First-principles data

ZrSSe (Se-Zr-S from the bottom) on SnSe2 bilayer sliding from AbC AcB to AbC BaC stacking, stacking listed bottom to top, anions in uppercase, layers strained to a common in-plane lattice constant by DFT (LDA) (remark: not checked against measurements) → in-plane lattice parameter a 3.713 Å, change in the vacuum-to-vacuum electric potential difference, top minus bottom -189.7 mV, half the magnitude of the change in 2D out-of-plane polarization on switching 0.840 pC/m, interlayer sliding energy barrier E_b from AbC BaC stacking order 24.97 meV per unit cell, sliding barrier per area out of AbC BaC stacking 2.092 meV/Å², interlayer sliding energy barrier E_b from AbC AcB stacking order 6.47 meV per unit cell
bilayer of H-WSeTe (Se-W-Te from the bottom) sliding from AbA BaB to AbA CbC stacking, stacking listed bottom to top, anions in uppercase by r²SCAN+rVV10 → in-plane lattice constant held at the single-layer value 3.419 Å